{"formula": "Sr3Mg2Au3Sn", "sg": "Amm2", "case": "(110) surface, 8.2 Å film", "xc": "GGA-PBEsol", "electron work function [eV]": 3.00}
{"formula": "calcium platinum arsenide (Ca2PtAs2)", "case": "film with its surfaces parallel to the (001) planes, thickness: approx. 10 Å, indexing: ordered cell, substitution: Bi for outermost As", "xc": "r²SCAN", "electron work function [eV]": 4.60}
{"formula": "Y2CrMoCSi2(010)", "sg": "Cm, #8", "case": "slab thickness = 5.6 Å", "xc": "r²SCAN", "remark": "doubtful", "electron work function [eV]": 3.78}
{"formula": "intermetallic HfAu5(010)", "sg": "Cmmm, #65", "case": "slab thickness = 12.0 Å", "xc": "MS-PBEl", "electron work function [eV]": 4.93}
{"formula": "intermetallic Ti2Al5(100)", "sg": "C2/m, #12", "case": "slab thickness = 11.3 Å", "xc": "DFT-LDA", "electron work function [eV]": 3.83}
{"formula": "intermetallic ZrIn2", "case": "film with its surfaces parallel to the (001) planes, ~14 Å thick, outermost In replaced by Al", "xc": "HISS", "electron work function [eV]": 3.97}
{"formula": "scandium tin oxide (Sc6Sn2O)", "case": "film with its surfaces parallel to the (0001) planes, thickness: approx. 10 Å, indexing: ordered cell, substitution: Y for outermost Sc", "xc": "MS-PBEl", "electron work function [eV]": 3.30}
{"formula": "zirconium selenide (Zr3Se)", "case": "film with its surfaces parallel to the (110) planes, ~8 Å thick, outermost Zr replaced by Sn", "xc": "HSE", "electron work function [eV]": 4.28}
{"formula": "niobium selenide (Nb3Se2)", "sg": "I4/mmm, #139", "case": "isolated sheet, 1 ML", "xc": "r2SCAN+D3(BJ)", "remark": "doubtful", "electron work function [eV]": 4.00}
{"formula": "intermetallic TaIrCo(10-10)", "sg": "P63/mmc, #194", "case": "slab thickness = 7.3 Å", "xc": "N12", "electron work function [eV]": 3.46}
{"formula": "yttrium aluminum carbide (YAlC)", "sg": "Cmcm, #63", "case": "(110) surface, slab thickness = 16.2 Å", "xc": "HSE", "electron work function [eV]": 3.21}
{"formula": "intermetallic SrCaAuAg", "case": "film with its surfaces parallel to the (110) planes, ~8 Å thick, outermost Ag replaced by Cu", "xc": "r²SCAN", "electron work function [eV]": 2.59}
{"formula": "vanadium chromium boride (V2CrB6)", "sg": "P6/mmm, #191", "case": "(10-10) surface, slab thickness = 8.9 Å", "xc": "GGA-PBEsol", "electron work function [eV]": 5.33}
{"formula": "TlNi3O6", "sg": "C2/m", "case": "(010) surface, 4.2 Å film", "xc": "r²SCAN", "electron work function [eV]": 5.99}
{"formula": "HfSbTe(100)", "sg": "Immm, #71", "case": "slab thickness = 7.7 Å", "xc": "HSE", "electron work function [eV]": 4.34}
{"formula": "Mg3RhPt2", "sg": "P-3m1", "case": "(10-10) surface, 7.6 Å film", "xc": "optPBE-vdW", "electron work function [eV]": 4.16}
{"formula": "intermetallic PdCuIn4(100)", "sg": "I422, #97", "case": "slab thickness = 6.6 Å", "xc": "GGA-PBEsol", "electron work function [eV]": 4.19}
{"formula": "intermetallic Mo5Ir4Rh(110)", "sg": "P4/mmm, #123", "case": "slab thickness = 3.9 Å", "xc": "r²SCAN", "electron work function [eV]": 4.53}
{"formula": "yttrium zirconium germanide (YZrGe)", "case": "film with its surfaces parallel to the (100) planes, film thickness ~8 Å, plane indexed on the ordered lattice", "xc": "HSE", "electron work function [eV]": 3.44}
{"formula": "intermetallic Y3Ag2In(101)", "sg": "P4/mmm, #123", "case": "slab thickness = 3.4 Å", "xc": "r²SCAN", "electron work function [eV]": 3.72}
{"formula": "intermetallic Ni2CuIn(100)", "sg": "I4/mmm, #139", "case": "slab thickness = 7.7 Å", "xc": "MS1", "electron work function [eV]": 4.45}
{"formula": "vanadium zinc nitride (V2ZnN)", "sg": "P63/mmc, #194", "case": "(10-10) surface, slab thickness = 7.4 Å", "xc": "HSE", "electron work function [eV]": 4.12}
{"formula": "intermetallic PdNiZnIn(110)", "sg": "F-43m, #216", "case": "slab thickness = 4.3 Å", "xc": "HSE", "electron work function [eV]": 4.35}
{"formula": "HfMoGe", "sg": "Pnma", "case": "(100) surface, 13.9 Å film", "xc": "r2SCAN+SOC", "electron work function [eV]": 3.24}
{"formula": "intermetallic SrCaAuZn(010)", "sg": "Amm2, #38", "case": "slab thickness = 8.6 Å", "xc": "MVS", "electron work function [eV]": 2.97}
{"formula": "4H-Ag", "sg": "P63/mmc", "case": "(11-20) surface, 4.3 Å film", "xc": "DFT-LDA", "electron work function [eV]": 4.71, "experiment": "Ag (phase not stated): work function 4.26 eV (relatively uncertain, photoemission)"}
{"formula": "intermetallic YNiIn2(001)", "sg": "Cmcm, #63", "case": "slab thickness = 14.5 Å", "xc": "mBEEF", "electron work function [eV]": 4.22}
{"formula": "intermetallic TaPt5(010)", "sg": "Cmmm, #65", "case": "slab thickness = 11.8 Å", "xc": "r2SCAN+SOC", "electron work function [eV]": 4.88}
{"formula": "intermetallic MgCe2Ni2(100)", "sg": "P4/mbm, #127", "case": "slab thickness = 7.4 Å", "xc": "GGA-PBEsol", "electron work function [eV]": 2.90}
{"formula": "MgPd8", "sg": "I4/mmm", "case": "(100) surface, 8.3 Å film", "xc": "GGA-PBEsol", "electron work function [eV]": 4.78}
{"formula": "RuB", "sg": "P63/mmc", "case": "(10-10) surface, 9.8 Å film", "xc": "HSE", "electron work function [eV]": 5.09}
{"formula": "SrRuIrSi2", "sg": "I-4m2", "case": "(100) surface, 10.4 Å film", "xc": "GGA-PBEsol", "electron work function [eV]": 4.06}